First-principles data

r²SCAN ΔSCF on r²SCAN+rVV10 geometries predicts that a surface Ru atom (bonded to O and 9 Ru, and to C of the adsorbate; 1.1 Å below the adsorbate-free surface's top heavy atom; one of 2 alike) beside reacted AlHMe2 (split into CH4Al (on O and Ru) and CH3 (on Ru)) on Ru(0001), with a quarter layer of O in hcp hollows (2×2) (coverage 0.99 per nm²) (remark: its lab check passed, but had no case like this; other products may be lower) has a core-level Ru 3d5/2 binding energy (from the Fermi level, calibrated to one measured line) of 280.14 eV, a core-level Ru 3d5/2 binding-energy shift (relative to the substrate's own line) of 0.14 eV, an initial-state part of the Ru 3d5/2 shift (relative to the substrate's own line) of 0.22 eV and a final-state (screening) part of the Ru 3d5/2 shift (relative to the substrate's own line) of -0.08 eV.
PBEsol ΔSCF on r²SCAN+rVV10 geometries gives a surface Ru atom (bonded to H, 6 Al and 4 Ru; level with the adsorbate-free surface's top heavy atom; one of 2 alike) beside reacted GeH4 (split into GeH2 (on Ru) and 2 × H (on Ru)) on clean RuAl(110) surface (surface coverage 1.00 nm⁻²) (remark: its lab check passed, but had no case like this; its calibration, in a metal, may not carry over; other products may be lower) a core-level Ru 3d5/2 binding energy (from the Fermi level, calibrated to one measured line) of 278.66 eV.